PdAg2(103) surface (#139), slab: large | DFT (r2SCAN) | adsorption energy E_ads of O at the r2SCAN level: 1.66 eV | DFT-r2SCAN OH adsorption energy: 0.48 eV | r2SCAN adsorption energy of O relative to that of OH: 1.17 eV
Ca3Lu2Ge5(010) surface (#63) | DFT (r2SCAN) | adsorption energy E_ads of O at the r2SCAN level: -0.92 eV